Simulation summary

| crystal | theory | log10 of the forward rate constant in s⁻¹ (200 °C) | log10 of the forward rate constant in s⁻¹ (300 °C) | log10 of the forward rate constant in s⁻¹ (400 °C) | log10 of the backward rate constant in s⁻¹ (300 °C, per site at unit coverages) | log10 of the reaction probability per collision from the gas (300 °C) |
|---|---|---|---|---|---|---|
| the reaction CH3C(CH3)O* → CH3C(CH2)O* + H* on Mo(110) | harmonic transition-state theory on RPBE//rev-vdW-DF2 | 8.6 | 9.4 | 9.9 | 3.8 | -3.1 |